DFT results

DFT-PBEsol predicts that VSrNO₂ in P4mm (remark: doubtful) has a relative permittivity εr (electronic contribution, averaged over directions) of 6.801, a directionally averaged lattice thermal conductivity κL at 300 K of 6.942 W/m-K, a κL perpendicular to c at 300 K of 8.273 W/m-K, a direction-averaged lattice contribution to the thermal conductivity at 300 K with every element isotopically pure of 6.958 W/m-K and a zero-frequency electronic refractive index (directional average) of 2.608.

r²SCAN+D3(BJ) gives CaFe2O4-type In₂SrO₄ a relative permittivity εr (electronic contribution, averaged over directions) of 4.184 and a zero-frequency electronic refractive index (directional average) of 2.045.

r²SCAN+D3(BJ)-ATM predicts that CdLiNaI₄ in P2/m has a relative permittivity εr (electronic contribution, averaged over directions) of 3.967 and a zero-frequency electronic refractive index (directional average) of 1.992.

r²SCAN+D4 predicts that theta-Al2O3 in C2/m (+2% biaxial strain in the (001) plane) has a relative permittivity εr (electronic contribution, averaged over directions) of 2.985 and a zero-frequency electronic refractive index (directional average) of 1.728. Experiment gives unstrained Al2O3 (corundum, R-3c) a refractive index of 1.768 (at 589.3 nm, birefringent). Experiment gives unstrained Al2O3 (phase not stated) an electronic permittivity of 3.1 (square of refractive index).

DFT-PBEsol predicts that GaAg₂BO₄ in I-4 (remark: doubtful) has a relative permittivity εr (electronic contribution, averaged over directions) of 5.419 and a zero-frequency electronic refractive index (directional average) of 2.328.

DFT-PBEsol gives MgHgZn3S3Te2 in Cm (remark: doubtful) a relative permittivity εr (electronic contribution, averaged over directions) of 7.875 and a zero-frequency electronic refractive index (directional average) of 2.806.

HLE16 predicts that SrHOBr in P63mc has a relative permittivity εr (electronic contribution, averaged over directions) of 2.482, a zero-frequency electronic refractive index (directional average) of 1.575 and a birefringence Δn (ne − no) of 0.015.

r²SCAN+D3(BJ)-ATM gives KCsGeCl₆ in F-43m a relative permittivity εr (electronic contribution, averaged over directions) of 2.853, a zero-frequency electronic refractive index (directional average) of 1.689 and a birefringence Δn (ne − no) of 0.000.

DFT-r2SCAN gives BaSrTe2 in P4/mmm a relative permittivity εr (electronic contribution, averaged over directions) of 5.325, a zero-frequency electronic refractive index (directional average) of 2.308 and a birefringence Δn (ne − no) of -0.001.

r²SCAN+D3(BJ) gives Ag₆SrF₈ in R-3 (remark: doubtful) a relative permittivity εr (electronic contribution, averaged over directions) of 3.393 and a zero-frequency electronic refractive index (directional average) of 1.842.

AM05+U gives NaLiTiTeO6 in R3 a relative permittivity εr (electronic contribution, averaged over directions) of 3.754, a zero-frequency electronic refractive index (directional average) of 1.938 and a birefringence Δn (ne − no) of -0.360.

DFT-PBEsol predicts that ZnRb₂GeTe₄ in I-42m (remark: doubtful) has a relative permittivity εr (electronic contribution, averaged over directions) of 8.195 and a zero-frequency electronic refractive index (directional average) of 2.863.

DFT-r2SCAN gives ordered Sc₀.₂₅Al₀.₇₅N in Pm a relative permittivity εr (electronic contribution, averaged over directions) of 4.825 and a zero-frequency electronic refractive index (directional average) of 2.197.

DFT-PBEsol gives Zn₃HgBe₂Te₆ in P3m1 (remark: doubtful) a relative permittivity εr (electronic contribution, averaged over directions) of 9.386 and a zero-frequency electronic refractive index (directional average) of 3.064.

AM05 predicts that SnSi₂Ge₃N₈ in Pm has a relative permittivity εr (electronic contribution, averaged over directions) of 4.903 and a zero-frequency electronic refractive index (directional average) of 2.214.

N12 gives Ba2H2BrCl3 in Pm a relative permittivity εr (electronic contribution, averaged over directions) of 3.000 and a zero-frequency electronic refractive index (directional average) of 1.732.

r²SCAN+D4 gives Ca₃Ba₃SeS₅ in Cm a relative permittivity εr (electronic contribution, averaged over directions) of 4.649 and a zero-frequency electronic refractive index (directional average) of 2.156.

DFT-PBEsol predicts that CsK2InCl6 in R-3 has a relative permittivity εr (electronic contribution, averaged over directions) of 2.567, a zero-frequency electronic refractive index (directional average) of 1.602 and a birefringence Δn (ne − no) of 0.011.

DFT-r2SCAN gives ordered HgAs₁.₂₅P₀.₇₅ in P1 (remark: doubtful) a relative permittivity εr (electronic contribution, averaged over directions) of 13.56 and a zero-frequency electronic refractive index (directional average) of 3.682.

DFT-PBEsol predicts that HfTlRbF₆ in P312 has a relative permittivity εr (electronic contribution, averaged over directions) of 2.202, a zero-frequency electronic refractive index (directional average) of 1.484, a birefringence Δn (ne − no) of -0.096 and a lowest ω_opt(Γ) (< 0 if imaginary) of -27.11 cm-1.

DFT-PBEsol predicts that Al2GeTe in I-42d (+1.5% shear strain between [100] and [001]) (remark: doubtful) has a relative permittivity εr (electronic contribution, averaged over directions) of 11.87 and a zero-frequency electronic refractive index (directional average) of 3.446.

GAM gives Rb2CdZnF6 in Fm-3m a relative permittivity εr (electronic contribution, averaged over directions) of 2.328, a zero-frequency electronic refractive index (directional average) of 1.526 and a birefringence Δn (ne − no) of 0.000.

DFT-PBEsol gives Zn₄O₃S in I-42m (at 8 GPa) (remark: doubtful) a relative permittivity εr (electronic contribution, averaged over directions) of 5.692 and a zero-frequency electronic refractive index (directional average) of 2.386.

DFT-PBEsol gives α-Bi₂O₃ in P2₁/c a relative permittivity εr (electronic contribution, averaged over directions) of 6.868 and a zero-frequency electronic refractive index (directional average) of 2.621. Experimentally, it has a refractive index of 2.45 (monoclinic, at 589 nm, only one index listed).

r²SCAN+D3(BJ) gives Cu₂SiS₃ in Cmc2₁ ((010) plane strained biaxially by +0.75%) a relative permittivity εr (electronic contribution, averaged over directions) of 7.841 and a zero-frequency electronic refractive index (directional average) of 2.800.

DFT-r2SCAN predicts that V₂GaInO₈ in C2/m has a relative permittivity εr (electronic contribution, averaged over directions) of 4.009 and a zero-frequency electronic refractive index (directional average) of 2.002.

DFT-PBEsol gives GaAl₃P₂As₂ in Amm2 (uniaxial strain ε = +0.8% along [100]) (remark: doubtful) a relative permittivity εr (electronic contribution, averaged over directions) of 9.641 and a zero-frequency electronic refractive index (directional average) of 3.105.

DFT-PBEsol predicts that RuNa₂O₂Cl₄ in I4/mmm has a relative permittivity εr (electronic contribution, averaged over directions) of 3.908 and a zero-frequency electronic refractive index (directional average) of 1.977.

DFT-r2SCAN predicts that Li2AcBSe3S in Cm has a relative permittivity εr (electronic contribution, averaged over directions) of 5.806 and a zero-frequency electronic refractive index (directional average) of 2.410.

DFT-PBEsol predicts that AlInSc₂N₄ in Cmmm (remark: doubtful) has a relative permittivity εr (electronic contribution, averaged over directions) of 10.33 and a zero-frequency electronic refractive index (directional average) of 3.215.

r²SCAN+D3(BJ) gives Sc₂Ca₂O₅ in C2/m a relative permittivity εr (electronic contribution, averaged over directions) of 3.909 and a zero-frequency electronic refractive index (directional average) of 1.977.

DFT-PBEsol gives Ag2HgSiS4 in I-42m (remark: doubtful) a relative permittivity εr (electronic contribution, averaged over directions) of 8.451, a directionally averaged lattice thermal conductivity κL at 300 K of 0.615 W/m-K, a κL perpendicular to c at 300 K of 0.640 W/m-K, a direction-averaged lattice contribution to the thermal conductivity at 300 K with every element isotopically pure of 0.617 W/m-K and a zero-frequency electronic refractive index (directional average) of 2.907.